compound  symmetry  case  theory  remark  result
pristine AlN (10-10) facet  -  C atom (in C5H2F5O2; bonded to O and 2 C, and to N of the surface) of reacted hexafluoroacetylacetone (enol) (split into C5H2F5O2 (on Al and N) and F (on Al)), surface concentration Γ = 1.08 nm⁻²  r²SCAN+rVV10  other products may be lower  C-O bond distance 1.42 Å; minimum bond distance r_min(C–C) 1.53 Å; length of the longest carbon–carbon bond 1.66 Å; bond length between adsorbate C and surface N 1.46 Å; vertical distance above the highest heavy atom of the adsorbate-free surface 1.3 Å
GaMe3 adsorbed on fluorinated MgO(111), with 13.1 bridging F per nm²  -  non-dissociative adsorption, θ = 1.09 nm⁻²  RPBE-D3//r²SCAN+rVV10  not checked against measurements  adsorption energy, negative when adsorption is favourable -0.50 eV
an α-In2Se3-type monolayer of AlInS3 (S-Al-S-In-S from the bottom)  -  the polar form is the one with its fourfold metal below, in a form with sixfold metals and the middle anion off-centre, on its own relaxed lattice  LDA  not checked against measurements  E − E_polar 5.95 meV per 5-atom cell
wurtzite GaN  P63mc  Fe on Ga's site next to Zn on Ga's site, net spin 4 μB at charge 0 and 5 μB at charge -1, in a metastable form at charge 0  r²SCAN  such values missed their lab check  emission FWHM at 0 K for electron capture in charge state 0 0.40 eV
ordered Hf0.5Zr0.5O2  Pc, #7  La_Hf, polar orthorhombic phase, Hf and Zr in alternate (001) planes, charge +2, spin 3/2, about C1 symmetry, nucleus: Zr with 7 O at 2.03 to 2.28 Å, 8.26 Å from the atom with the most spin  r²SCAN on HSE06 geometries  a lower, rearranged state exists; the defect's images may have set the spin's place; the isotropic part lacks core polarization; in a test radical the isotropic part was over 25% off the all-electron value  axial hyperfine parameter b of ⁹¹Zr (defined by A∥ = a + 2b) -1.91 MHz
cubic CoTi  Pm-3m, #221  V_Co–C complex, 2 Co and 4 Ti around C, counting Co vacancy formation relative to pure Co, C chemical potential set by diamond  RPBE on rescaled r²SCAN geometries  not checked against measurements; run without spin, though r2SCAN and PBEsol would make the crystal ferromagnetic; a site further from the vacancy may bind it more  E_sol (no ZPE) 0.30 eV
bixbyite indium oxide  Ia-3, #206  Ga_In-N_O, charge 0, C1 symmetry, atom: the defect's N, with 1 Ga, 3 In and 1 O as neighbours  RPBE at r²SCAN's lattice  -  Einstein frequency along the stiffest axis (all other atoms fixed) 570 cm⁻¹
diamond(111) with each outermost C atom bearing one H  -  ordered monolayer of the alkyne C20H38 (C-H* + R-C≡CH → C-CH=CHR*, R = octadecyl), molecules packed at 4.56 per nm², 1 to a cell  rev-vdW-DF2  not checked against measurements  monolayer formation energy per molecule from the uncoated substrate and the vapor (negative values favorable) -2.67 eV; monolayer formation energy per unit area from the uncoated surface and the gas (negative if favourable) -12.2 eV/nm²
first transition state for cleavage of the Si–O bond in the SiO2 cluster model Si(OH)3-OSi(OH)2F by HF2⁻ in aqueous solution  -  3 further explicit waters, etchant at 1 mol/L, associative path; at this point: Si-F forms  B3LYP-D4/C-PCM  -  Si-O bond distance (bond to the leaving group) 1.636 Å; magnitude of the imaginary frequency ν‡ 195 cm⁻¹; incipient Si–F bond length 2.268 Å; angle between the forming bond and the leaving-group bond 84 °
single Fe adatom on monolayer h-BN  -  -  GGA-PBEsol  the same calculation in r2SCAN+rVV10 missed its lab check on metal adatoms  energy of adsorption from the free atom (negative for stable adsorption) -0.567 eV
zinc-blende ZnS  F-43m  Cu on Zn's site  DD-RSH-CAM  -  d_min(Cu–S), q = 0 2.30 Å; Cu off-site displacement, q = 0 0.02 Å; d_min(Cu–S), q = -1 2.32 Å; Cu off-site displacement, q = -1 0.01 Å
amorphous In-Ga oxide (In:Ga = 3:1)  -  O atom (bonded to 4 In; 2.52 Å from the defect) at an O vacancy with one H 2.3 Å away (charge -1; as H on metal; the missing O was bonded to 4 In; the metals nearest to the vacant site are Ga at 1.6 Å, In at 2.2 Å, In at 2.3 Å, In at 2.6 Å and In at 3.7 Å)  r²SCAN  such values missed their lab check; a learned potential made the glass; it may ionize in a larger cell; metals trap two of the electrons, and in HSE06 such forms are almost never as stable as charge +1  C_Q(¹⁷O) 3.00 MHz; quadrupolar asymmetry parameter ηQ 0.59
Nb2O5 in non-crystalline form  -  reaction Nb-O + HCl → Nb-Cl + H-O of one molecule with one Nb-O bond, reaction product at one 1.79 Å bond chosen for a low-energy saddle point, where the attacked Nb had 6 O neighbours and the leaving O had 2 Nb, its other bond lying at 144° to this one  r²SCAN+rVV10  a learned potential made the glass; other bonds change too; the molecule falls apart with no barrier; the attacked bond doesn't fully break  internuclear distance r between the attacked niobium and the leaving oxygen 2.06 Å; Nb–Cl_mol distance at the attacked Nb 2.67 Å; distance between the Cl of the molecule and the transferred H 3.28 Å; internuclear distance r from the migrating H to the leaving-group O 0.98 Å
β-Si3N4(0001) with 6.0 NH2 and 6.0 NH per nm²  -  O atom (in a molecule with no bond to the surface; bonded to H and O; donating an H bond to N; one of 2 alike) of intact adsorbed H2O2, coverage 0.67 per nm²  PBEsol ΔSCF on r²SCAN+rVV10 geometries  its lab check passed, but had no case like this; less sure, as electrons probably drifted into a level that the hole pulls down  O 1s binding energy (referenced to the vacuum level of the adsorbate-free surface, calibrated to one measured line) 536.70 eV
interstitial H at the coincidence interface of tetragonal MoSi2(110) with O-terminated α-quartz SiO2(0001)  -  1 solute per 1.59 nm², 9:7 surface unit cell match, twist angle 19°, SiO2 strain 4.4% and 4%  r²SCAN  this method missed its lab check; an idealized interface, with no sites tried inside the SiO2; the partner has distorted; the conductor would break within itself first; the fracture surfaces are metastable; the bare oxygen-rich face may have a lower form  change in Griffith work of interfacial separation per solute atom (Rice-Wang, negative if embrittling), solute on the MoSi2 fracture surface -0.02 eV; segregation-induced change in W_sep per unit area (solute staying on the MoSi2 fracture surface) 0.00 J m⁻²
dissociation of adsorbed CH3NHCH into adsorbed CH3NHC and H on the Co/Si-terminated CoSi2(110) surface  -  -  r²SCAN+rVV10//rev-vdW-DF2  the same calculation in rev-vdW-DF2 missed its lab check  activation energy from the adsorbed reactant 0.98 eV
ferroelectric orthorhombic hafnium oxide  -  Si_Hf-Si_Hf, charge +1, spin 1/2, about C1 symmetry, nucleus: Hf with 7 O at 2.04 to 2.32 Å, 2.32 Å from the atom with the most spin  DD-PBE0 on HSE06 geometries  a lower, rearranged state exists; the electron may be partly the host's own  spin density integrated over the atom's Voronoi cell -0.006 electrons
CpH on Al-terminated Ni2Al3(10-11)  -  -  r²SCAN+rVV10//rev-vdW-DF2  the same calculation in rev-vdW-DF2 missed its lab check  surface binding energy of the adsorbate, Eb (negative if bound) -2.13 eV; formation energy referenced to gas-phase CH4 and H2 4.63 eV
amorphous In-Ga oxide (In:Ga = 1:2)  -  Ga atom (neighbours O at 1.84, 1.99, 2.12 and 2.15 Å; H at 1.58 Å; nearest metal Ga at 2.94 Å; 1.58 Å from the defect) at an O vacancy holding one H (charge +1; as H on metal; the missing O was bonded to 3 Ga; nearest metals Ga at 1.9 Å, Ga at 2.3 Å, Ga at 2.7 Å, Ga at 2.9 Å and Ga at 2.9 Å)  HSE06 ΔSCF on r²SCAN geometries  not checked against measurements; a learned potential made the glass; without the cell's charged background, about 0.2 eV higher per unit of positive charge  Ga 2p core-level binding energy shift relative to the Ga average in the defect-free film -0.17 eV
MgZnO2 (Pmc21) with Si on 3.12% of the Mg sites (6.6×10²⁰ cm⁻³)  -  ordered alloy, periodic array of neutral dopants, at the undoped r2SCAN lattice, no spin-orbit coupling  TASK on r²SCAN geometries  not checked against measurements; the Fermi level is uncertain  εF − εc 1.036 eV
α-cristobalite SiO2(101) with 4.9 single silanols per nm²  -  etch step (*NH)2(*O)SiF + HF(g) + NH3(g) → (*NH)(*O)SiF2···*NH2 + NH3(g) (HF adding across the Si-N back bond, with NH3 as the proton's relay; NH in place of two of the site's O neighbours), 1.63 nm² cell  rev-vdW-DF2//r²SCAN+rVV10  not checked against measurements; a proton is already shared or passed in the adsorbed state  pre-reaction coadsorption energy of both molecules, negative when bound -1.46 eV
Al2SiO5 in non-crystalline form  -  reaction Si-O + H2 → Si-H + H-O of one molecule with one Si-O bond, mean value for 3 representative bonds  r²SCAN on r²SCAN+rVV10 geometries  barely checked against measurements; a learned potential made the glass; probably about 0.2 eV too low, to judge by coupled cluster on molecules; the search is unsure in glasses with a metal; at some sites the attacked bond doesn't fully break  reaction barrier measured from the free molecule and the empty glass 2.81 eV; activation barrier ΔE‡ referenced to the molecule's most stable precursor state at the bond 2.65 eV
theta-alumina  C2/m, #12  V_Al-H_i, defect charge -1, Cs point symmetry  PBEsol at r²SCAN's lattice  -  H–O bond length at the defect 0.986 Å; H···O distance from the defect H atom to the nearest acceptor it points toward 2.1 Å
substitutionally Br-doped w-CdS (P6₃mc), Br_S at 2.78% site fraction of the S sublattice, 5.5×10²⁰ cm⁻³  -  ordered neutral dopants, r2SCAN+rVV10 lattice parameters of the pristine host, spin-orbit coupling neglected  TASK on r²SCAN geometries  not checked against measurements  free-electron density normalized to the dopant density (n/N_dop) 1